First-principles data

Crystal & Symmetry & Functional & Calculated smallest direct gap [eV] \\
\hline
orthorhombic BaNaO9P3 & P212121 & r2SCAN0 & 8.73 \\
antifluorite Li2Se & - & HSEsol & 4.37 \\